Simulation summary

At the r2SCAN+U level, Co8OsO4(SO4)7 [No. 35] shows a ΔHf of -1.49 eV atom⁻¹.